Within r2SCAN on r2SCAN+rVV10 geometries, a surface Ru atom (bonded to 9 Ru, and to Al of the adsorbate; level with the adsorbate-free surface's top heavy atom; one of 2 alike) beside reacted AlCl3 (split into AlCl2 (on Ru) and Cl (on Ru)) on Ru(0001) (clean surface) (adsorbate coverage of 0.99 per nm²) (remark: other products may be lower) is found to have a Bader charge on Ru in the ground state of -0.42 e, a QTAIM charge of Ru in the presence of the core hole, including the hole's charge of -0.64 e and a CLS_max − CLS_min for Ru 3d5/2 over like atoms (initial state) of 0.07 eV.